DFT results

## Co2 Ni2 Pd3 [No. 160], (11-20) facet, 5.2 Å slab
GGA-PBEsol results
surface formation energy: 2.10 J m⁻²

## Zr2Se3Te [Cm], sheet, 1 layer
r²SCAN+D3(BJ) results
enthalpy of formation: -1.35 eV/atom

## Cu1 In1 Pt2 [No. 139], (100) facet, 8.1 Å slab
GGA-PBEsol results
surface formation energy: 1.76 J m⁻²

## RbBiF6 [R-3], (11-20) surface, 3.9 Å film
r²SCAN+SOC results
ionization energy: 10.07 eV

## Ca1 La2 Zn1 [No. 99], (110) facet, 5.2 Å slab
rev-vdW-DF2 results
average DOS within approximately ±0.2 eV of the Fermi level: 1.361 states/eV per atom

## Cu1 Mg1 Pd2 [No. 225]
r²SCAN+SOC results
remark: doubtful: it includes the strain energy of another functional's geometry
enthalpy of formation: -0.48 eV/atom

## Al1 Ga1 In2 N2 P2 [No. 6]
PET-OMAD-S (machine-learned potential) results
volume: 17.7 Å^3/atom

## B1 O3 Sb1 [No. 2], isolated sheet, 1-layer
HSE03 results
calculated lowest direct bandgap: 4.915 eV

## Au1 Ba1 Sc1 Te3 [No. 11]
r²SCAN results
volume: 31.4 Å^3/atom

## Mo3 Ta5 [No. 12], Zr at the Ta position (site 3 of 3), substitution level 1/15
BEEF-vdW results
average DOS within approximately ±0.4 eV of the Fermi level: 0.864 states/eV per atom

## ordered WSe0.5Te1.5, neutral W vacancy defect (next to 2 Se, 4 Te and 2 W) in a sheet, 36-atom host supercell
N12 results
average DOS within approximately ±0.4 eV of the Fermi level: 0.291 states/eV per atom

## SrMg4La5 [P4/mmm], neutral Mg-on-La antisite (13-fold site), 40-atom cell
OFR2 results
average DOS within approximately ±0.4 eV of the Fermi level: 1.186 states/eV per atom